First-principles data

According to r²SCAN+rVV10, a free-standing (011) slab of nonpolar orthorhombic (Pbcn) Hf0.5Zr0.5O2 with 8 cation layers (indexing cell: 4.9 × 5.7 × 5.2 Å, cation order: alternating Hf/Zr planes, H2O coverage: 2 per 38 Å² cell on each face) (remark: not checked against measurements; it may have no barrier to the lower form; sensitive to the arrangement of H; only metastable) has a percentage change from bulk in the separation of cation layers 7 and 8 (labelled from the surface whose vacuum level is higher) of -6.3 %.